## LaCuSeS (space group P21/c)
DFT-r2SCAN results
square root of the per-axis mean-square displacement (MSD) of La at 298 K: 0.088 Å
square root of the per-axis mean-square displacement (MSD) of Cu at 298 K: 0.126 Å
square root of the per-axis mean-square displacement (MSD) of Se at 298 K: 0.093 Å
square root of the per-axis mean-square displacement (MSD) of S at 298 K: 0.088 Å